First-principles data

crystal, system, theory, remark, NQCC C_Q for ¹⁷O [MHz], η (EFG)
a-InGaZnO4 model prepared by cooling at 3 K/ps, "O atom (bonded to 3 Ga and 1 Zn; 2.46 Å from the defect) at an O vacancy holding one H (charge -1; as H on metal; the missing O was bonded to 1 Ga and 3 Zn; nearest metals Zn at 2.0 Å, Ga at 2.0 Å, In at 2.1 Å, Zn at 2.8 Å and Ga at 2.9 Å)", r²SCAN, "such values missed their lab check; a learned potential made the glass; metals trap two of the electrons, and in HSE06 such forms are almost never as stable as charge +1", -3.11, 0.21